First-principles data

- interstitial H near the interface of Al2O3 on As-terminated In0.5Ga0.5As(001), 0.3 Å into the amorphous Al2O3 from interface 2, the lower As-terminated (001) face of In0.5Ga0.5As against Al2O3, bonded to 1 O at charge +1, bonded to 2 Al at charge -1: HSE (remark: one site in one model; the H stays a proton, with its electrons on the stack's own atoms; this method missed its lab check) isotropic In-115 hyperfine coupling constant of the atom with the largest spin density, charge state 0 3029.9 MHz
- an O vacancy near the interface of amorphous HfO2 on amorphous In2O3, 6.5 Å into the amorphous In2O3 from interface 2, at a site bonded to 4 In: HSE (remark: one site in one model; this method missed its lab check) isotropic In-115 hyperfine coupling constant of the atom with the largest spin density, charge state +1 3029.8 MHz